Calculated properties

Calculations on the (111) surface of Zr2Ga3 [Fdd2] with DFT (r2SCAN) yield a γ_surf of 1.77 J/m^2.

With HSE06, with the vacuum from r²SCAN+rVV10, we obtain for a (100)-oriented monoclinic AuOF surface [P21/c, no. 14] a HSE06 ionization potential of the most stable surface of 9.54 eV and a HSE06 electron affinity of 7.10 eV.